{"compound": "Ag2BrCl", "space_group": "#123", "method": "RPBE", "remark": "doubtful: it includes the strain energy of another functional's geometry", "energy of mixing from AgBr and AgCl in the Fm-3m structure [meV/atom]": 2.884}